{"compound": "Ca4PtGe3", "space_group": "Imm2, orthorhombic", "method": "r²SCAN", "calculated band gap [eV]": 0.00}